At the transition-state theory on rev-vdW-DF2//r2SCAN+rVV10 level, the etch step F2(g) → F (near the surface, with no covalent bond to it) + F (on the site's own Si), with none of the surface's bonds parted, where F isn't free, but shares its unpaired electron with O, 2.1 Å away (the first reaction of F2 near the Si-O back bond of (*O)3SiF) on SiO₂(101) (α-cristobalite) with a surface hydroxyl density of 4.9 nm⁻² in the form of single silanols (1.63 nm² cell) (remark: r2SCAN+rVV10 missed its lab check on barriers; a lower path may exist; a spin crossing wasn't calculated; another bond may react more easily) shows a log10 of the first-order rate constant in s⁻¹ for reaction of the adsorbed reactant at 25 °C of -5.7 and a log10 of the first-order rate constant in s⁻¹ for reaction of the adsorbed reactant at 250 °C of 2.1.